Calculated properties

Crystal; System; Theory; Remark; Water coverage [H2O per nm²]
(100) surface of rock salt (Fm-3m) GaN; with water at a chemical potential of -1.0 eV from a free molecule's energy at 0 K, lowest termination found; r²SCAN+rVV10; not checked against measurements; 5.6